DFT results

Compound	Space group	Functional	Highest phonon frequency ω_max [cm^-1]	Frequency of the highest longitudinal optical (LO) mode at the Γ point [cm^-1]	Arithmetic mean of the phonon frequencies [cm^-1]	Debye temperature θ_D from the average phonon frequency [K]	Width of the widest forbidden frequency range between phonon bands [cm^-1]	Zero-point energy [meV/atom]
Y2Co(SO4)2(TeO3)2	P-1	r2SCAN+U	1222	1221	428	820	210	79.5